crystal & space group & system & method & result \\
\hline
Cs$_2$HgO$_2$ (cesium mercury oxide) & #139 & - & PET-OMAD-S (machine-learned potential) & shear modulus (Hill average) 9.84 GPa; Young's modulus (Hill average) 25.97 GPa; elastic constant C11 30.34 GPa; elastic constant C12 15.34 GPa; elastic constant C13 20.00 GPa; elastic constant C33 55.51 GPa \\
KSnBi & P63mc & - & LDA & shear modulus (Hill average) 13.57 GPa; Young's modulus (Hill average) 34.31 GPa; elastic constant C11 47.28 GPa; elastic constant C12 19.39 GPa; elastic constant C13 15.38 GPa; elastic constant C33 30.24 GPa \\
2H-tin(IV) sulfide & - & at 0.5 GPa & PBE+D3(BJ) & shear modulus (Hill average) 25.26 GPa; Young's modulus (Hill average) 62.86 GPa; elastic constant C11 131.0 GPa; elastic constant C12 35.34 GPa; elastic constant C13 18.01 GPa \\
ordered InSb$_{0.75}$As$_{0.25}$ & #215 & - & PBEsol & shear modulus (Hill average) 20.30 GPa; Young's modulus (Hill average) 52.99 GPa; highest zone-centre vibration of the computed cell 191.0 cm⁻¹; energy of mixing from InAs and InSb in the F-43m structure 14.84 meV/atom; Poisson's ratio (Hill average) 0.305; Vickers hardness (empirical estimate) 3.066 GPa \\